{"compound": "ScAu4", "space_group": "I4/m, tetragonal", "method": "r²SCAN", "remark": "without LO-TO splitting", "highest Γ-point phonon frequency [cm⁻¹]": 212}
{"compound": "YTi2Rh3", "space_group": "P4/mmm", "system": "on the lattice of YHf2Rh3", "method": "HSE06", "remark": "without LO-TO splitting", "highest Γ-point phonon frequency [cm⁻¹]": 261}
{"compound": "TaNi5", "space_group": "F-43m, cubic", "method": "r²SCAN", "remark": "without LO-TO splitting", "highest Γ-point phonon frequency [cm⁻¹]": 461}
{"compound": "CdLa3O", "space_group": "Pm-3m", "system": "+1% uniaxial strain along [110]", "method": "optB88-vdW", "remark": "without LO-TO splitting", "highest Γ-point phonon frequency [cm⁻¹]": 348}